DFT results

1. Si<sub>2</sub>Se [Cmcm, orthorhombic], sheet, 1L: DFT-LDA ΔE<sub>f</sub> -0.11 eV per atom
2. CoTi<sub>2</sub> (100) [I4/mcm, tetragonal], 11.6 Å thick film: DFT (PBEsol) surface energy 2.42 J m⁻²
3. AlAuNb [P-6m2, hexagonal], neutral missing niobium atom, 36-site supercell: HSE06 hybrid DFT electronic density of states near the Fermi level (within about 0.4 eV) 0.388 states/eV per atom
4. AlGaBa [P-6m2, hexagonal]: MACE-MPA-0 (machine-learned potential) elastic stiffness constant C<sub>44</sub> 21.17 GPa, polycrystalline Poisson's ratio ν (Hill average) 0.235, polycrystalline longitudinal elastic wave velocity v<sub>l</sub> 3.844 km s⁻¹, speed of sound (shear waves, polycrystal) 2.263 km s⁻¹, Debye temperature Θ<sub>D</sub> from the average sound velocity 241.4 K
5. SnSc<sub>3</sub>Zr<sub>3</sub>Mg [Pm, monoclinic]: HSE06 hybrid DFT computed band-gap energy 0.00 eV
6. Zr2Zn2GaAl, (11-20) film, about 8 Å thick, with Sn for the outermost Al: AM05 electronic density of states near the Fermi level (within about 0.2 eV) 0.549 states/eV per atom
7. Al<sub>5</sub>RuTi [P4/mmm, tetragonal]: DFT (PBEsol) electronic density of states near the Fermi level (within about 0.4 eV) 0.437 states/eV per atom
8. GaIrYLa (010) [Amm2, orthorhombic], 4.2 Å thick film: BLYP computed band-gap energy 0.00 eV
9. SnZrS<sub>2</sub>Se<sub>2</sub> [Cm, monoclinic], sheet, 1L: r2SCAN+D3(BJ) ΔE<sub>f</sub> -0.97 eV per atom
10. Ta2Nb3Fe [Cm]: r2SCAN meta-GGA electronic density of states near the Fermi level (within about 0.4 eV) 0.966 states/eV per atom, spin polarisation of the electronic states near the Fermi level -3.21 %, isotropic shear modulus μ (Hill approximation) 45.69 GPa, modulus of elasticity (Hill average) 126.1 GPa, largest single-site spin moment (m<sub>max</sub>) 1.983 μB, mixing energy relative to Ta<sub>5</sub>Fe and Nb<sub>5</sub>Fe in the C2/m structure 15.78 meV/atom
11. Cu<sub>2</sub>Sc<sub>3</sub>CsTe<sub>6</sub> [C2/m, monoclinic], neutral missing tellurium atom (next to 4 Sc), 36-site supercell: DFT-LDA (remark: doubtful: the moment doesn't fit the electron count, so bands are partly filled on this k-mesh) computed maximum gap around the Fermi energy 0.381 eV, computed occupied-unoccupied gap 0.000 eV
12. PdRbCsS<sub>2</sub> (010) [Imm2, orthorhombic], 11.0 Å thick film: HSE03 computed min. direct gap 1.634 eV